{"formula": "reaction Al(CH3)3* → Al(CH3)2* + CH3* on Al-terminated θ-CuAl2(001) precovered with 2.2 dmap per nm²", "case": "1.83 nm² cell, dmap: 1-dimethylamino-2-propoxide", "xc": "r2SCAN+rVV10//rev-vdW-DF2", "remark": "the same calculation in rev-vdW-DF2 missed its lab check on clean surfaces' barriers; the surface itself rearranges; the layer rearranges into a higher form than its reference, and a lower one may exist; getting through the layer probably has a higher barrier; it binds differently on the clean surface; the clean surface's cell may differ in width", "energy of the transition state less that on the clean surface, both relative to the gas [eV]": 0.64}
{"formula": "gaseous ZnMe(OtBu)", "case": "name: (tert-butoxo)(methyl)zinc", "xc": "PBE0-D3(BJ)//ωB97X-D3(BJ)", "remark": "not checked against measurements", "vertical ionization energy [eV]": 8.93, "adiabatic ionization energy [eV]": 8.54}
{"formula": "MoF⁺ + O + 2e⁻ channel in electron ionization of gaseous MoOF", "xc": "ωB97M-V//ωB97X-D3(BJ)", "remark": "not checked against measurements; unsure, as CCSD(T) disagrees", "thermochemical threshold energy at 0 K [eV]": 14.18}
{"formula": "an isolated pair of neutral Rb and Rh atoms", "case": "lowest electronic state found", "xc": "scalar-relativistic r2SCAN", "highest occupied orbital energy (0.3 Å apart) [eV]": -1.34, "highest occupied orbital energy (0.35 Å apart) [eV]": -2.31, "highest occupied orbital energy (0.4 Å apart) [eV]": -1.25, "highest occupied orbital energy (0.45 Å apart) [eV]": -2.84, "highest occupied orbital energy (0.5 Å apart) [eV]": -3.13, "highest occupied orbital energy (0.6 Å apart) [eV]": -3.26}
{"formula": "amorphous 4:1:1 indium-gallium-zinc oxide", "case": "O atom (bonded to 3 In; to 4 In without the defect; 1.87 Å from the defect) at an O vacancy (charge +2; the missing O was bonded to 2 In and 1 Ga; nearest metals In at 2.1 Å, In at 2.2 Å, Ga at 2.2 Å, In at 3.2 Å and In at 3.9 Å)", "xc": "r2SCAN", "remark": "not checked against measurements; a learned potential made the glass; without the cell's charged background, about 0.2 eV higher per unit of positive charge; with the core hole its sign may differ", "initial-state O 1s binding-energy shift (relative to its element's mean in the defect-free film) [eV]": 0.15, "initial-state O 1s binding-energy shift (relative to the same atom without the defect) [eV]": 0.41}
{"formula": "gas-phase reaction WOCl4(NH2Me) → WOCl4 + MeNH2", "xc": "a collision-limit estimate on r2SCAN-D4//PBE0-D3(BJ)", "remark": "not checked against measurements", "log10 of an upper bound on the high-pressure rate constant in s⁻¹ (200 °C)": 7.2, "log10 of an upper bound on the high-pressure rate constant in s⁻¹ (300 °C)": 9.1, "log10 of an upper bound on the high-pressure rate constant in s⁻¹ (400 °C)": 10.4}
{"formula": "gaseous GaMe(SiMe3)", "case": "name: methyl(trimethylsilyl)gallium", "xc": "ωB97M-V without VV10//ωB97X-D3(BJ)", "remark": "not checked against measurements", "mean static electronic polarizability [Å³]": 18.4}
{"formula": "alpha-Al2O3", "case": "Sb on the Al site, charge +1, spin 1/2, about C3 symmetry, nucleus: Al with 6 O at 1.83 to 2.03 Å, 2.86 Å from the atom with the most spin", "xc": "HSE06", "remark": "this charge is never the stable one; the isotropic part lacks core polarization", "principal ²⁷Al hyperfine value (smallest in size) [MHz]": -1.82, "principal ²⁷Al hyperfine value (middle in size) [MHz]": -2.85, "principal ²⁷Al hyperfine value (largest in size) [MHz]": -2.85}
{"formula": "aminated monoclinic HfO2(001), with 3.8 bridging NH2 and 3.8 bridging OH per nm²", "case": "band of the bend of OH bonded to two Hf (the higher in wavenumber of 2 such; 4 modes per cell), 1.1 nm² cell", "xc": "rev-vdW-DF2", "remark": "not checked against measurements", "infrared intensity (per cell, field normal to the surface) [km/mol]": 2.2}
{"formula": "amorphous 1:3:6 indium-gallium-zinc oxide", "case": "Ga atom (neighbours O at 1.82, 1.83 and 1.91 Å; H at 1.60 Å; nearest metal Zn at 2.97 Å; 1.6 Å from the defect) at interstitial H (charge -1; as H on metal; nearest metals Ga at 1.6 Å, Zn at 2.0 Å, Zn at 2.1 Å, Zn at 3.2 Å and Zn at 3.3 Å)", "xc": "r2SCAN", "remark": "such values missed their lab check; a learned potential made the glass; usually not the lowest form at this charge", "quadrupole coupling C_Q of ⁷¹Ga [MHz]": 16.3, "field-gradient asymmetry η": 0.62}
{"formula": "the reaction SiHN(CH3)2* → N(CH3)2* + SiH* on Ni-terminated δ-Ni2Si(100) (axes b < a < c)", "xc": "RPBE//rev-vdW-DF2", "activation barrier from the adsorbed reactant [eV]": 1.39}
{"formula": "HfZrO4", "sg": "Pc", "case": "Si on Hf's site next to interstitial H, polar orthorhombic phase, Hf and Zr in alternate (001) planes, charge -1, C1 symmetry, local vibrational mode: the 3rd highest of 6, a bend or wag of H across its bond to Si", "xc": "r2SCAN", "harmonic wavenumber [cm-1]": 950, "harmonic wavenumber (³⁰Si in place of ²⁸Si at the defect's Si) [cm-1]": 947, "harmonic wavenumber (¹⁸O in place of ¹⁶O at an O 1.64 Å from the defect's Si) [cm-1]": 935}
{"formula": "O vacancy decorated with 2 H atoms near the amorphous Al2O3/amorphous InGaZnO4 interface", "case": "0.4 Å into the amorphous Al2O3 from interface 2", "xc": "HISS", "remark": "one site in one model; a metastable level in HSE06; the same calculation in HSE06 missed its lab check", "transition level above valence band of amorphous InGaZnO4 (+1/0) [eV]": 2.54}
{"formula": "dissociation of adsorbed SiBrN(CH3)2 into SiN(CH3)2* and Br* on Si-terminated TaSi2(10-12)", "xc": "RPBE//rev-vdW-DF2", "remark": "not checked against measurements", "reaction energy (each species adsorbed separately) [eV]": -0.37}
{"formula": "anatase TiO2 co-doped with 1 La and 1 P on Ti sites per 8 formula units", "case": "lowest arrangement found, stress-free, space group P1", "xc": "r2SCAN+rVV10", "remark": "not checked against measurements; the anatase cell is probably only metastable; the anatase cell is partly reconstructed", "share of O in the valence band edge": 0.95, "share of Ti in the conduction band edge": 0.96}
{"formula": "fcc Ir(111) / C54 TiSi2(001) junction", "case": "listed from the bottom up, matched at 3:1 surface cells, strained by up to 0.7%, close-packed rows parallel, with a the shortest axis and c the longest", "xc": "LAK + Landauer transport", "remark": "the same calculation in r2SCAN missed its lab check on sharp joins of pure metals; an idealized interface", "specific resistance [fΩ m²]": 1.50, "mean electron reflection probability (incident from the lower Ir) [%]": 79.7, "mean electron reflection probability (incident from the upper TiSi2) [%]": 32.9, "Landauer conductance per area [×10¹⁵ S/m²]": 0.3745}
{"formula": "bare W(110)", "case": "reaction [C2H3O2]* + AlMe2(OiPr) → Me* + [C2H3O2]AlMe(OiPr)* (AlMe2(OiPr) = isopropoxodimethylaluminium) at a full inhibitor layer of acetic acid (bound by AcOH → C2H3O2* + ½ H2; 7.4 per nm²), 1.48 nm² cell, gas at 10 Pa", "xc": "transition-state theory on optB88-vdW//r2SCAN+rVV10", "remark": "not checked against measurements; a higher saddle may lie on the way; from a constrained structure, not a true saddle; the product can fall back, so it assumes a further step that takes 1 s; with estimated vibrations", "log10 of the net rate per site in s⁻¹, ignoring competing reactions (150 °C)": -22.2, "log10 of the net rate per site in s⁻¹, ignoring competing reactions (250 °C)": -19.1, "log10 of the net rate per site in s⁻¹, ignoring competing reactions (350 °C)": -18.5}
{"formula": "two-atom system of uncharged Sc and Pb in free space", "case": "lowest electronic state found, spin-unrestricted", "xc": "scalar-relativistic CCSD(T)", "remark": "unlike r2SCAN's", "net number of unpaired spins (0.45 Å apart)": 1, "net number of unpaired spins (2.4 Å apart)": 3, "net number of unpaired spins (2.6 Å apart)": 3}
{"formula": "beta-Ga2O3", "sg": "C2/m, no. 12", "case": "Co on the Ga site, charge -1, spin 3/2, on the Ga site with 6 O at a mean 2.00 Å, about Cs symmetry, nucleus: Co with 6 O at 2.00 to 2.18 Å, part of the defect and with the most spin", "xc": "PBEsol on HSE06 geometries", "remark": "transition-metal guests' couplings missed their lab check; the orbital term is left out, and may be large", "isotropic ⁵⁹Co hyperfine coupling a [MHz]": -146, "axial ⁵⁹Co hyperfine coupling b (A∥ = a + 2b) [MHz]": -28.5}
{"formula": "amorphous 2:1:1 indium-gallium-zinc oxide", "case": "O atom (neighbours In at 2.06 Å (which has 5 O), In at 2.10 Å (5 O), In at 2.13 Å (6 O); 2.87 Å from the defect) at an O vacancy holding one H (charge -1; as H on metal; the missing O was bonded to 3 In and 1 Ga; nearest metals In at 1.8 Å, In at 2.4 Å, Ga at 2.6 Å, In at 3.5 Å and In at 3.6 Å)", "xc": "r2SCAN ΔSCF", "remark": "not checked against measurements; a learned potential made the glass; it may ionize in a larger cell; metals trap two of the electrons, and in HSE06 such forms are almost never as stable as charge +1; includes a lasting rearrangement of the glass; without the cell's charged background, about 0.2 eV higher per unit of positive charge", "core-level O 1s binding-energy shift (relative to its element's mean in the defect-free film) [eV]": -0.47}
{"formula": "antipolar orthorhombic (Pbca) HfO2 with Sn on 37.5% of the cation sites", "case": "stress-free, one quasi-random Hf20Sn12O64 cell", "xc": "HSE06 on r2SCAN+rVV10 geometries", "remark": "not checked against measurements", "computed band gap (counting any defect levels) [eV]": 4.58}
{"formula": "a 4-atom Sb cluster on graphene", "case": "lowest form found, unreacted with the surface", "xc": "rev-vdW-DF2", "remark": "the same calculation in r2SCAN+rVV10 missed its lab check", "binding energy per atom against isolated adatoms (positive if bound) [eV]": 2.36, "energy to detach one atom as an isolated adatom [eV]": 3.83, "binding energy per atom against free atoms (positive if bound) [eV]": 2.54, "energy to split into adsorbed clusters of 2 and 2 atoms [eV]": 2.86}
{"formula": "gas-phase reaction BBr3(PH3) → BBr3 + PH3", "xc": "a collision-limit estimate on r2SCAN-D4//PBE0-D3(BJ)", "remark": "not checked against measurements", "log10 of an upper bound on the high-pressure rate constant in s⁻¹ (200 °C)": 12.6}
{"formula": "a 3-atom Cu cluster on α-cristobalite SiO2(101) with 4.9 F per nm²", "case": "lowest flat-lying form", "xc": "r2SCAN+rVV10", "remark": "the flat form isn't level", "shortest Cu-Cu distance within the cluster [Å]": 2.25, "shortest distance to a surface F atom [Å]": 2.11, "net Bader charge on the cluster [e]": 0.08, "net Hirshfeld spin moment on the cluster [μB]": 0.9, "adhesion energy against the free cluster frozen in this shape (positive if bound) [eV]": 0.67}
{"formula": "gas-phase reaction RhH(CO)4 → Rh(CO)4 + H", "xc": "r2SCAN+rVV10//PBE0-D3(BJ)", "remark": "not checked against measurements", "reaction enthalpy at 298 K [kJ/mol]": 275.6}
{"formula": "TaN", "sg": "P-6m2, no. 187", "case": "WC-type structure, under a constant hydrostatic tension of 2 GPa, in tension along [0001], other stresses relaxed, stress and strain counted from the hydrostatic state", "xc": "r2SCAN", "transverse strain (along [2-1-10], at 1% tensile strain) [%]": -0.2, "transverse strain (along [2-1-10], at 2.5% tensile strain) [%]": -0.4, "transverse strain (along [2-1-10], at 5% tensile strain) [%]": -0.7, "transverse strain (along [2-1-10], at 7.5% tensile strain) [%]": -1.0, "transverse strain (along [2-1-10], at 10% tensile strain) [%]": -1.2, "transverse strain (along [2-1-10], at 12.5% tensile strain) [%]": -1.4}
{"formula": "an isolated pair of neutral S and Sn atoms", "case": "lowest electronic state found, relative to the separate atoms", "xc": "scalar-relativistic LDA", "remark": "not checked against measurements", "interaction energy (0.25 Å apart) [eV]": 8440.4, "interaction energy (0.3 Å apart) [eV]": 5629.9, "interaction energy (0.35 Å apart) [eV]": 3872.1, "interaction energy (0.4 Å apart) [eV]": 2714.6, "interaction energy (0.45 Å apart) [eV]": 1960.3, "interaction energy (0.5 Å apart) [eV]": 1455.2}
{"formula": "vacancy-compensated Al-doped Pca2₁ Hf0.5Zr0.5O2, Al on 6.25% of cation sites and vacancies on 1.56% of O sites", "case": "(001) film at 0% biaxial strain, one quasi-random Hf15Zr15Al2O63 cell, single domain, axis 1 the long one and 3 along the polarization as counted from fluorite", "xc": "r2SCAN+rVV10", "remark": "not checked against measurements", "elastic constant C11 [GPa]": 327, "elastic constant C22 [GPa]": 391, "elastic constant C33 [GPa]": 398, "elastic constant C23 [GPa]": 132, "elastic constant C13 [GPa]": 98, "elastic constant C12 [GPa]": 129}
{"formula": "low-density a-InGaZnO4 (ρ = 5.24 g/cm³)", "case": "In atom (bonded to 5 O; 2.58 Å from the defect) at interstitial H (charge -1; as a hydroxyl; nearest metals Ga at 2.5 Å, In at 2.6 Å, In at 2.8 Å, In at 2.8 Å and In at 3.1 Å)", "xc": "LAK on r2SCAN geometries", "remark": "such values missed their lab check, which had only other elements; a learned potential made the glass; metals trap two of the electrons, and in HSE06 such forms are almost never as stable as charge +1", "quadrupole coupling C_Q of ¹¹⁵In [MHz]": 126}
{"formula": "an isolated pair of neutral Ti and Lu atoms", "case": "lowest electronic state found, spin-unrestricted", "xc": "scalar-relativistic LDA", "remark": "unlike r2SCAN's", "net number of unpaired spins (1.8 Å apart)": 1, "net number of unpaired spins (2 Å apart)": 1}
{"formula": "amorphous 2:3:1 indium-gallium-zinc oxide", "case": "O atom (bonded to 1 In, 1 Ga and 2 Zn at 1.88 to 2.15 Å), defect-free, quenched sample 1", "xc": "LAK on r2SCAN geometries", "remark": "such values missed their lab check; a learned potential made the glass", "quadrupole coupling C_Q of ¹⁷O [MHz]": 2.96}
{"formula": "nitrogen-on-oxygen substitutional defect in amorphous indium-gallium-zinc oxide (In:Ga:Zn molar ratio of 5:1:6)", "case": "at an O site originally bonded to In at 1.99 Å, In at 2.19 Å, In at 2.20 Å, In at 2.24 Å", "xc": "HSE06 (relaxed in HSE06)", "remark": "a learned potential made the glass; not checked against measurements, and a related check on crystals missed; the RPA puts such levels lower in energy; one site in one model", "transition level below conduction band (+1/-1) [eV]": 1.02}